compound, symmetry, case, theory, remark, principal component of A(¹⁷⁷Hf) with the smallest absolute value [MHz], principal component of A(¹⁷⁷Hf) with the second-largest magnitude [MHz], hafnium-177 hyperfine interaction tensor eigenvalue farthest from zero [MHz]
hafnium dioxide (HfO2), Pca21, "titanium atom occupying a hafnium lattice site paired with a fluorine atom occupying an oxygen lattice site, charge -1, spin 1, on the O site with 3 Hf at a mean 2.10 Å, about C1 symmetry, nucleus: Hf with 7 O at 2.06 to 2.23 Å, 3.32 Å from the atom with the most spin", HSE06, hardly checked against measurements for such a metal; the electron may be partly the host's own; the isotropic part lacks core polarization, 3.19, 3.46, 3.71